Simulation summary

ordered Mg₀.₅Cd₀.₅Se(112̄0) surface (#166), thickness t = 5.9 Å by DFT (PBE) -> work function φ 4.55 eV
W₂MoSi₆, (100)-cut slab, film thickness ca. 12 Å, Miller indices {112} in the underlying tetragonal lattice, Ge substitution at the outermost Si positions by RPBE -> work function φ 4.46 eV
MoSi(001) surface (#198), thickness t = 4.9 Å by DFT (PBE) -> work function φ 4.61 eV
Na₂CdPb(110) surface (#216), thickness t = 5.3 Å by DFT (PBEsol) -> work function φ 2.84 eV